Compound	Space group	Case	Method	Result
trigonal Cr5P4I4	P3m1	+3% equibiaxial strain in (0001)	SevenNet-l3i5 (machine-learned potential)	E_strain 11.40 meV atom⁻¹; mean in-plane stress (negative in compression) 2.542 GPa
tetragonal Ti2HfSi2	I4/mmm	+2.4% equibiaxial strain in (110)	PET-OMat-S (machine-learned potential)	E_strain 15.30 meV atom⁻¹; mean in-plane stress (negative in compression) 5.810 GPa
rhombohedral SiC4	R3m	-2% equibiaxial strain in (0001)	MEAM (force field)	E_strain 12.43 meV atom⁻¹; mean in-plane stress (negative in compression) -14.55 GPa
orthorhombic InBiO3	Pnma	+2% equibiaxial strain in (001)	PET-OMAD-S+D3(BJ) (machine-learned potential)	E_strain 7.167 meV atom⁻¹; mean in-plane stress (negative in compression) 4.164 GPa
α-BeO	-	+2.4% equibiaxial strain in (10-10)	MACE-MPA-0 (machine-learned potential)	E_strain 9.948 meV atom⁻¹; mean in-plane stress (negative in compression) 9.113 GPa
BiSbSTe2	-	sheet, +1.5% biaxial strain in its plane	PBEsol	E_strain 3.423 meV atom⁻¹; average in-plane stress (tensile positive) 1.208 N/m
α-MgCl2	R-3m	+3% biaxial strain in the (0001) plane	PBE+D3(BJ)	E_strain 9.869 meV atom⁻¹; mean in-plane stress (negative in compression) 2.310 GPa
orthorhombic Ti3SrBa2O9	Cmmm	-1% equibiaxial strain in (001)	PBEsol	E_strain 3.100 meV atom⁻¹; mean in-plane stress (negative in compression) -3.837 GPa